[PBE0-D3(BJ)//ωB97X-D3(BJ)] gas-phase dissociative ionization e⁻ + WO(NMe2)2 → WO(NMe2) + NMe2⁺ + 2 e⁻ (remark: not checked against measurements; a ground state's spin is unsure; the ion is taken intact, though it has a lower isomer): thermochemical threshold energy at 0 K = 12.68 eV
[r2SCAN (VASP)] Al (Fm-3m, cubic), N interstitial at the (111) intrinsic stacking fault (remark: not checked against measurements): segregation energy (on the lowest site in the fault, negative if bound) = -0.096 eV